DFT results

compound, symmetry, method, result
monoclinic Ti2Pt3, C2/m, HSEsol, electronic DOS in a window of about ±0.2 eV centered on the Fermi energy 0.604 states/eV per atom
rhombohedral Sc2Au3In2, R-3m, optB88-vdW, electronic DOS in a window of about ±0.2 eV centered on the Fermi energy 0.557 states/eV per atom
WVPd4, P4/mmm, DFT-PBEsol, electronic DOS in a window of about ±0.2 eV centered on the Fermi energy 0.888 states/eV per atom; G_VRH 94.65 GPa; VRH Young's modulus 249.1 GPa; C11 401.1 GPa; C12 96.36 GPa; C13 177.6 GPa
trigonal HfSeTe, P-3m1, hybrid DFT (HSE06), electronic DOS in a window of about ±0.2 eV centered on the Fermi energy 0.176 states/eV per atom
tetragonal BaMgCu, P4/nmm, DFT (LDA), electronic DOS in a window of about ±0.2 eV centered on the Fermi energy 0.773 states/eV per atom
LuCoSi, P4/nmm, r2SCAN+SOC, electronic DOS in a window of about ±0.2 eV centered on the Fermi energy 0.634 states/eV per atom
monoclinic Ca6Al2O, C2/m, HSE12s, electronic DOS in a window of about ±0.2 eV centered on the Fermi energy 0.689 states/eV per atom
LaMo2Si2C, P4/mmm, r2SCAN+SOC, electronic DOS in a window of about ±0.2 eV centered on the Fermi energy 0.442 states/eV per atom